At the r2SCAN+rVV10 level, the reaction MoCl5 → MoCl4* + Cl* at a full inhibitor layer of trichloro(propyl)silane (bound by Si(nPr)Cl3 → SiC3H7* + 3 Cl*; 1.3 per nm²), less one molecule per cell, on clean tungsten (110) surface (1.48 nm² of surface per supercell) (remark: the inhibitors move aside, over an unknown barrier) shows a length of the reacting Mo–Cl bond in the transition-state structure of 2.77 Å, a length of the reacting Mo–W bond in the transition-state structure of 2.81 Å and a length of the reacting Cl–W bond in the transition-state structure of 2.46 Å.
At the r2SCAN+rVV10 level, the reaction MoCl5 → MoCl4* + Cl* at a full inhibitor layer of thiophene (bound by thiophene → C4H3S* + ½ H2; 3.9 per nm²), less one molecule per cell, on bare (100) face of TiN (1.78 nm² of surface per supercell) shows a length of the reacting Mo–Cl bond in the transition-state structure of 3.35 Å and a length of the reacting Cl–Ti bond in the transition-state structure of 2.43 Å.